DFT results

A Sn substitutional on Ir (SnIr) in A15 Cr3Ir (substitution level 1/8) was studied in DFT (r2SCAN), where its ΔE_sub equals 1.38 eV.

Within rMS-RPBEl, a neutral Co-on-Sc antisite defect (CoSc) in ScCoP (P31m) (27-atom supercell) is found to have a DOS within ~0.4 eV of E_F of 0.351 states/eV per atom, a spin polarization near the Fermi level of -25.33 %, a total magnetic moment per cell of 12.64 Bohr magnetons and a maximum local spin moment of 1.718 Bohr magnetons.

The (010) surface of InGa3N2Sb2 (Cm) (3.8 Å film) was studied in r2SCAN+SOC (remark: doubtful: it includes the strain energy of another functional's geometry), where its surface formation energy equals 0.21 J/m2.

A Se substitutional on Ag (SeAg) in AgNCO (P2_1/m) (substitution level 1/8) was studied in vdW-DF-cx, where its total magnetic moment per cell equals 1 Bohr magnetons and its maximum local spin moment equals 0.499 Bohr magnetons.

Within DFT-PBEsol, a Nb substitutional on Hf (NbHf) in Hf2Cr3Si (P6_3/mmc) (substitution level 1/12) is found to have a ΔE_sub of -0.02 eV.

Within PET-MAD-S 1.6 (machine-learned potential), ZrRhGe (Pnma) is found to have a mean atomic volume of 16.7 Å3/atom.

Within hybrid DFT (HSE06), the (11-20) surface of BaNi2Ge (R-3m) (4.1 Å film) (remark: doubtful: it includes the strain energy of another functional's geometry) is found to have a surface formation energy of 0.96 J/m2.

The (11-20) surface of NaRhS2 (P-3m1) (7.2 Å film) was studied in hybrid DFT (HSE06) (remark: doubtful: it includes the strain energy of another functional's geometry), where its surface formation energy equals 1.06 J/m2.

Within hybrid DFT (HSE06), a Te substitutional on S (TeS) in Y2SSe2 (Cmcm) (substitution level 1/6) is found to have a theoretical largest spacing between adjacent energy levels near the Fermi level of 1.178 eV and a theoretical occupied-unoccupied gap of 1.178 eV.

A (001) thin film of Ti2TaNb8 (film thickness ~12 Å, plane indexed on the ordered lattice, Zr replacing the outermost Nb atoms) was studied in BEEF-vdW, where its work function equals 3.46 eV.

a chromium gallium carbide(11-20) slab (R-3m) (thickness t = 8.5 Å) was studied in hybrid DFT (HSE06) (remark: doubtful), where its work function equals 4.03 eV.

Li6TaBiO8 (Fmm2) was studied in MACE-MPA-0 (machine-learned potential), where its E_form equals -2.15 eV/atom.

Within BEEF-vdW, a neutral Cu-on-Pt antisite defect (CuPt) (next to 4 Hf and 8 Pt) in HfPt6Cu (P4/mmm) (pure-element reservoirs, 32-atom supercell) (remark: doubtful: it includes the strain energy of another functional's geometry) is found to have a formation energy E_f of 0.36 eV.

Within DFT (LDA), a neutral Mo vacancy (VMo) in HfTa2MoC4 (I-4m2) (pure-element reservoirs, 32-atom supercell) (remark: doubtful: it includes the strain energy of another functional's geometry) is found to have a formation energy E_f of 3.73 eV.

Within DFT-PBEsol, a Hg substitutional on Al (HgAl) (site 1 of 2) in Al4Zr2C5 (C2/m) (substitution level 1/12) (remark: doubtful: it relaxed to a cell whose proportions differ from the given one's by over 8%) is found to have a DOS within ~0.4 eV of E_F of 0.221 states/eV per atom.

Within hybrid DFT (HSE06), a Pb substitutional on In (PbIn) (site 1 of 2) in In2Al5As7 (R3m) (substitution level 1/6) is found to have a theoretical occupied-unoccupied gap of 0.180 eV.

CrTi3TaC5 (R3m) was studied in DFT-PBEsol, where its a-axis lattice constant equals 3.046 Å and its c equals 36.63 Å.

Within r2SCAN+SOC, an Al substitutional on Sn (AlSn) in MgSc2Sn (P4/mmm) (substitution level 1/8) is found to have a DOS within ~0.4 eV of E_F of 0.881 states/eV per atom.

Within vdW-DF3-opt2, SnSeTe (P2_1/m) is found to have a DOS within ~0.4 eV of E_F of 0.301 states/eV per atom.

Within optB88-vdW, a Mo substitutional on vanadium (Mo_V) in VNi2Si3 (P-4m2) (substitution level 1/4) is found to have a DOS within ~0.4 eV of E_F of 0.637 states/eV per atom.

Tl4ZrTe4 (C2/m) was studied in DFT (r2SCAN) (remark: doubtful), where its conduction-band effective mass equals 0.49 mₑ.

Within HISS, HfVSn2O8 (Immm) is found to have a magnetization M of 0.08 μB/atom.

a zinc selenide(101) slab (P4_2/mnm) (thickness t = 10.4 Å) was studied in hybrid DFT (HSE06), where its theoretical electronic band gap equals 2.95 eV. As measured, bulk ZnSe (cubic, F-43m) has a band gap of 2.67 eV (300 K).

Within PET-OMAD-S (machine-learned potential), the (11-20) surface of Zr2Mo2C3 (R3m) (6.3 Å film) is found to have a surface formation energy of 2.69 J/m2.

The (100) surface of ScPtAg (P4/nmm) (8.7 Å film) was studied in TM (remark: doubtful: it includes the strain energy of another functional's geometry), where its surface formation energy equals 1.84 J/m2.

Within DFT (r2SCAN), W3Mo3Ni2 (P4mm) is found to have an a-axis lattice constant of 3.860 Å and a c of 7.742 Å.

Within hybrid DFT (HSE06), a Bi substitutional on Sn (BiSn) in Pb3SnO6 (R-3) (substitution level 1/4) (remark: doubtful: it includes the strain energy of another functional's geometry) is found to have a ΔE_sub of 2.68 eV.

Within DFT-PBEsol, a neutral N interstitial defect (N_i) in rhodium (27-atom supercell) (remark: doubtful: the average over energy may be far from the value at the Fermi level itself, and can even change the other way) is found to have a DOS within ~0.4 eV of E_F of 1.366 states/eV per atom.

Within PET-OMat-S (machine-learned potential), an As substitutional on S (As_S) in K2CuVS4 (Fddd) (substitution level 1/16) is found to have a ΔE_sub of 2.16 eV.

Within DFT-PBEsol, MgCdZnS3 (P6_3mc) is found to have an E_form of -0.94 eV/atom.

Zn substituting for Al in TiMo5Al2 (P-4m2) (12.5% Zn) was studied in DFT (r2SCAN), where its DOS within ~0.4 eV of E_F equals 0.657 states/eV per atom.

Within DFT-PBEsol, a RuCo3Cu(11-20) slab (R3m) (thickness t = 5.1 Å) is found to have a surface formation energy of 2.64 J/m2.